crystal; space group; case; theory; remark; result; measured
VHf2TaO8; No. 35; -; r2SCAN meta-GGA; -; largest spin moment on one atom 1.830 μB; -
PdNi3F8; No. 148; -; r2SCAN meta-GGA; -; magnetic moment 0.33 μB per atom; -
In4Se3S; P3m1; +0.5% uniaxial strain along [1-100]; PBE+D3(BJ); -; electron effective mass 0.08 electron masses; -
ordered PbS0.5Se0.5; -; two-dimensional crystal, uniaxial strain εxx = +4%, x ∥ shortest lattice vector; vdW-DF-cx; doubtful; ionization energy 4.40 eV; -
Ge9C; No. 8; -; PET-MAD-S 1.6 (machine-learned potential); -; elastic Debye temperature 363.9 K; -
CaPbZr2O6; No. 25; -; MACE-MPA-0 (machine-learned potential); without LO-TO splitting; highest zone-center phonon 713 cm⁻¹; -
W3TaS8; P-6m2; -; PBE+D3(BJ); -; volume 17.7 Å³ per atom; -
ordered Ge0.125Si0.875C; No. 156; -; HSE06@PBE; -; calculated band gap 2.78 eV; -
Ga2AlPAs2; No. 156; -0.75% (11-20) biaxial strain; DFT (PBEsol); -; lowest optical phonon at the zone centre (negative if imaginary) 54.24 cm⁻¹; -
CoPtNi2Si4; No. 6; -; SevenNet-l3i5 (machine-learned potential); -; volume 12.8 Å³ per atom; -
GeTe; No. 186; -; r2SCAN meta-GGA; -; calculated band gap 0.34 eV; GeTe (amorphous): optical gap = 0.7 eV (298 K, Tauc gap)
rock-salt VO; -; -; DFT (PBEsol); -; "density of states within about 0.2 eV of the Fermi level 1.131 states/eV per atom; mean Fermi velocity 4.517 10⁵ m/s"; -